Computed values

* zinc-blende GaAs in F-43m, B on Ga's site next to a vacancy of Ga, charge -1, spin 1, about Cs symmetry: DD-PBE0 on HSE06 geometries spin population summed over all As atoms 1.69 electrons, spin population summed over all B atoms 0.01 electrons, spin population summed over all Ga atoms 0.30 electrons